compound; symmetry; system; functional; work function [eV]
LiPt4CuZnAl; P4/mmm, No. 123; (112) surface; DFT (PBEsol); 4.85